| formula | case | functional | remark | result |
|---|---|---|---|---|
| clean Si(100)-p(2×2) with buckled dimers | Si atom (bonded to H and 3 C) of intact adsorbed SiHMe3, surface coverage 0.85 nm⁻² | r2SCAN+rVV10 | - | Si–H bond length 1.58 Å; Si–C bond length 1.85 Å; Δz above the uppermost heavy atom of the adsorbate-free surface 2.4 Å |
| bare, unpassivated (110) NiAl | Si atom (bonded to 2 H and 2 N, and to 2 Ni of the surface) of intact adsorbed SiH2(NMe2)2, surface coverage 1.08 nm⁻² | r2SCAN+rVV10 | - | Si–H bond length 1.71 Å; smallest bonded Si–N distance 1.72 Å; length of the longest silicon–nitrogen bond 1.82 Å; length of the Si-Ni bond to the substrate 2.27 Å; Δz above the uppermost heavy atom of the adsorbate-free surface 1.8 Å |
| α-cristobalite SiO2(101) with 4.9 Si-H per nm² | surface Si atom (bonded to H and 3 O; 0.5 Å below the surface's top heavy atom; one of 4 alike) | r2SCAN+rVV10 | - | Si–H bond length 1.47 Å; Si–O bond length 1.62 Å |
| hydroxylated α-Al2O3(0001) (15.3 bridging OH/nm²) | Si atom (in ClH2Si; bonded to 2 H and Cl, and to O of the surface) of the adsorbed product of the step O-H* + SiH2Cl2 → O-SiH2Cl* + HCl, surface coverage 0.73 nm⁻² | r2SCAN+rVV10 | the product may have lower forms | Si–H bond length 1.48 Å; Si–Cl bond length 2.09 Å; length of the Si-O bond to the substrate 1.61 Å; Δz above the uppermost heavy atom of the adsorbate-free surface 1.7 Å |
| bare β-Si3N4 (0001) surface | surface Si atom (bonded to H and 3 N; 0.2 Å below the adsorbate-free surface's top heavy atom; one of 2 alike) beside reacted SiH4 (split into SiH3 (on N and Si) and H (on Si)), surface coverage 0.67 nm⁻² | r2SCAN+rVV10 | the surface is metastable, as it has a lower form; other products may be lower | Si–H bond length 1.46 Å; smallest bonded Si–N distance 1.73 Å; length of the longest silicon–nitrogen bond 1.79 Å |
| InGaZnO4 (amorphous, bare surface) | Si atom (bonded to 3 H and N; Si-N 1.78 Å) of intact adsorbed trisilylamine, surface coverage 0.86 nm⁻² | r2SCAN+rVV10 | one small patch, and a learned potential made the glass; at best metastable, as a reacted form is lower | Si–H bond length 1.48 Å; Δz above the uppermost heavy atom of the adsorbate-free surface 1.1 Å |
| clean W(110) | Si atom (in SiH; bonded to H, and to 3 W of the surface; one of 2 alike) of reacted Si2H6 (split into 2 × SiH3 (on W)), surface coverage 0.88 nm⁻² | r2SCAN+rVV10 | other products may be lower | Si–H bond length 1.48 Å; shortest Si–W bond length to the surface 2.51 Å; Si-W bond length to surface (max) 2.54 Å; Δz above the uppermost heavy atom of the adsorbate-free surface 1.9 Å |
| clean Rh(111) | Si atom (in SiH; bonded to H, and to 3 Rh of the surface) of reacted SiH4 (split into SiH (on Rh) and 3 × H (on Rh)), surface coverage 1.01 nm⁻² | r2SCAN+rVV10 | other products may be lower | Si–H bond length 1.49 Å; length of the Si-Rh bond to the substrate 2.28 Å; Δz above the uppermost heavy atom of the adsorbate-free surface 1.7 Å |
| bare Cu(111) | Si atom (bonded to H and 3 N) of intact adsorbed SiH(NMe2)3, coverage 1.14 per nm² | r2SCAN+rVV10 | - | Si–H bond length 1.57 Å; Si–N bond length 1.70 Å; Δz above the uppermost heavy atom of the adsorbate-free surface 3.3 Å |
| H-terminated Si0.5Ge0.5(100)-(2×1) (one H per dimer atom) | surface Si atom (bonded to H and 2 Ge, and to O of the adsorbate; 0.3 Å above the adsorbate-free surface's top heavy atom) beside adsorbed atomic O, surface coverage 0.82 nm⁻² | r2SCAN+rVV10 | one random arrangement of the alloy; a bond of the surface opens | Si–H bond length 1.49 Å; smallest bonded Si–Ge distance 2.37 Å; length of the longest silicon–germanium bond 2.44 Å; Si–O bond length to the adsorbate 1.64 Å |
| gaseous trisilylamine (SiH3(NSi2H6)) | Si atom (bonded to 3 H and N; one of 3 alike), isolated molecule | r2SCAN+rVV10 | - | Si–H bond length 1.48 Å; Si–N bond length 1.73 Å |
| Mo(110)-(2×1) with 0.5 ML of O in threefold hollow sites | Si atom (bonded to H and 3 C) of intact adsorbed SiHMe3, surface coverage 0.89 nm⁻² | r2SCAN+rVV10 | at best metastable, as a reacted form is lower | Si–H bond length 1.59 Å; smallest bonded Si–C distance 1.85 Å; length of the longest silicon–carbon bond 1.86 Å; Δz above the uppermost heavy atom of the adsorbate-free surface 2.2 Å |